Simulation summary

compound & space group & case & method & remark & result \\
\hline
an adlayer of CH3CH(CH2)CH3 on Al-terminated Al3Ta(110) & - & 1.4 nm² cell & rev-vdW-DF2 & not checked against measurements; at best metastable in rev-vdW-DF2; may be far too high, as forms that rebuild the surface were set aside & E$_{form}$ per adsorbate (mean, 6.5 nm⁻², reference states CH$_4$(g), H$_2$(g)) 3.23 eV \\
individual Pd atom on the (0001) surface of Ru & - & without surface reaction & r2SCAN+rVV10 & this method missed its lab check & energy required to remove the adatom from the surface to vacuum as a free atom 4.11 eV \\
cubic Cu$_3$Pd & Pm$\bar{3}$m & γ-line for a rigid shift of 1/2[1$\bar{1}$0] on the (111) plane, interplanar spacing 2.12 Å at the slip plane & PBEsol on r2SCAN geometries & not checked against measurements & γ$_{us}$ (normal and lateral relaxation) 275 mJ/m² \\
dissociative electron attachment to gas-phase GaH$_2$Cl yielding GaHCl⁻ + H & - & - & ωB97M-V//ωB97X-D3(BJ) & not checked against measurements & thermochemical onset at 0 K 1.31 eV \\